Computed values

Q: What does PBE0-D3(BJ) on r2SCAN+rVV10 geometries give for the reaction Se-Se + HCl → Se-Cl + H-Se of one molecule with one Se-Se bond in GeSe₂ (amorphous) (at one 2.4 Å bond picked for a low transition state, with the attacked Se bonded to 1 Ge and 1 Se, and the leaving Se to 1 Ge and 1 Se at an angle of 94° to the bond) (remark: not checked against measurements; a learned potential made the glass)?
A: The encounter complex energy relative to the infinitely separated molecule and glass is 0.07 eV.

Q: What does ωB97M-V//ωB97X-D3(BJ) give for the gas-phase ligand exchange WBr5 + AlI3 → WBr4I + AlBrI2 (remark: not checked against measurements; strong spin-orbit coupling is left out)?
A: The enthalpy change from reactants to products at 298 K is -7.6 kJ mol⁻¹, the free enthalpy of reaction Δ_rG at 100 °C and 1 bar is -11.4 kJ mol⁻¹, the free enthalpy of reaction Δ_rG at 200 °C and 1 bar is -12.3 kJ mol⁻¹, the free enthalpy of reaction Δ_rG at 300 °C and 1 bar is -13.1 kJ mol⁻¹ and the free enthalpy of reaction Δ_rG at 400 °C and 1 bar is -13.9 kJ mol⁻¹.

Task: estimate the HSE06 ΔSCF result for an Al atom (bonded to 1 H at 1.78 Å, 3 O at 1.83 to 2.17 Å and 1 N at 1.91 Å; 1.9 Å from the defect's centre; 1.1 Å into the amorphous Al2O3 from the interface at the N face (000-1) of Al0.25Ga0.75N) at an O vacancy (charge 0; 1.7 Å into the amorphous Al2O3 from the interface at the N face (000-1) of Al0.25Ga0.75N) in a stack of (0001) Al₀.₂₅Ga₀.₇₅N capped with Al₂O₃ (remark: atoms' shifts narrowly missed their lab check; one small model of the interface; the glass has partly ordered; atoms move off their sites; a bond of the stack has broken; the frozen core made Al's shifts 12% off in test molecules; includes this model's interface dipole).
Answer: Al 2p binding energy shift referenced to the average in the interior of defect-free Al₀.₂₅Ga₀.₇₅N 1.70 eV

Task: estimate the rev-vdW-DF2 result for the band of the symmetric Mo-Cl stretch of Cl bonded to Mo (one mode per cell) at the reacting site before the step N-MoCl4* + NH3 → N-MoCl3(NH2)* + HCl (earlier: MoCl5 binds at N-H and loses Cl as HCl; one surface proton had also moved) on β-Si₃N₄(0001) with 6.0 NH₂/nm² and 6.0 NH/nm² (simulation cell of 1.5 nm²) (remark: not checked against measurements; less sure, as it couples to atoms that were held).
Answer: infrared intensity per cell for polarization perpendicular to the surface 12 km/mol